{"compound": "BaSrF4", "space_group": "R-3m", "system": "(11-20) surface, 8.6 Å film", "method": "PBE", "mean nearest-neighbor separation [Å]": 2.502, "film thickness (nucleus to nucleus) [Å]": 6.474, "shortest interatomic distance [Å]": 2.422}
{"compound": "ordered Ge0.5Si0.5O2", "space_group": "C2221, #20", "system": "(110) facet, 5.1-Å-thick slab", "method": "PBE", "mean nearest-neighbor separation [Å]": 1.668, "film thickness (nucleus to nucleus) [Å]": 2.378, "shortest interatomic distance [Å]": 1.633}
{"compound": "fluorite-type CoSi2", "system": "(111) facet, 12.4-Å-thick slab", "method": "PBE", "mean nearest-neighbor separation [Å]": 2.300, "film thickness (nucleus to nucleus) [Å]": 10.56, "shortest interatomic distance [Å]": 2.287}
{"compound": "Cd2HgSeTe2", "space_group": "Imm2, #44", "system": "(010) facet, 9.2-Å-thick slab", "method": "PBE", "mean nearest-neighbor separation [Å]": 2.735, "film thickness (nucleus to nucleus) [Å]": 7.400, "shortest interatomic distance [Å]": 2.640}
{"compound": "MgCd2S2Se", "space_group": "P3m1", "system": "(11-20) surface, 6.3 Å film", "method": "PBE", "mean nearest-neighbor separation [Å]": 2.483, "film thickness (nucleus to nucleus) [Å]": 4.530, "shortest interatomic distance [Å]": 2.385}
{"compound": "BCo", "space_group": "Cmcm, #63", "system": "(010) facet, 3.6-Å-thick slab", "method": "PBEsol", "mean nearest-neighbor separation [Å]": 1.950, "film thickness (nucleus to nucleus) [Å]": 1.928, "shortest interatomic distance [Å]": 1.847}
{"compound": "rocksalt NZr", "space_group": "Fm-3m, #225", "system": "(001) facet, 9.1-Å-thick slab", "method": "r2SCAN", "mean nearest-neighbor separation [Å]": 2.213, "film thickness (nucleus to nucleus) [Å]": 6.936, "shortest interatomic distance [Å]": 2.130}
{"compound": "Ba2CuO3", "space_group": "Immm, #71", "system": "(001) facet, 6.5-Å-thick slab", "method": "PBEsol", "mean nearest-neighbor separation [Å]": 2.184, "film thickness (nucleus to nucleus) [Å]": 3.805, "shortest interatomic distance [Å]": 1.896}
{"compound": "cristobalite O2Si", "space_group": "P41212, #92", "system": "(001) facet, 6.9-Å-thick slab", "method": "LDA", "mean nearest-neighbor separation [Å]": 1.584, "film thickness (nucleus to nucleus) [Å]": 5.656, "shortest interatomic distance [Å]": 1.522}
{"compound": "CuPt-ordered InAlP2", "space_group": "R3m", "system": "(11-20) surface, 8.1 Å film", "method": "PBE", "mean nearest-neighbor separation [Å]": 2.405, "film thickness (nucleus to nucleus) [Å]": 6.820, "shortest interatomic distance [Å]": 2.345}
{"compound": "ordered Zr0.5Ti0.5Si", "space_group": "Pmn21, #31", "system": "(100) facet, 3.7-Å-thick slab", "method": "PBEsol", "mean nearest-neighbor separation [Å]": 2.503, "film thickness (nucleus to nucleus) [Å]": 2.086, "shortest interatomic distance [Å]": 2.390}
{"compound": "ordered Mg0.5Zn0.5O", "system": "(110) slab, slab thickness ca. 8 Å, Miller indices {100} in the underlying cubic lattice, Hg substitution at the outermost Zn positions", "method": "PBEsol", "mean nearest-neighbor separation [Å]": 2.088, "geometric thickness (center to center of the outermost atoms) [Å]": 7.903, "distance from a substituent to the closest unsubstituted atom of the slab [Å]": 2.173}